| Compound | Symmetry | Case | Method | Remark | Radial force constant kr between H and each of its 2 nearest Ge neighbours [eV/Å²] | H–Ge stretching force constant for the 3rd to 8th nearest Ge atoms [eV/Å²] |
|---|---|---|---|---|---|---|
| diamond-cubic Ge | Fd-3m | interstitial H, charge +1 | DFT-HSE06 | rough, as an atom is too loosely held to be harmonic | 5.9 | 0.4 |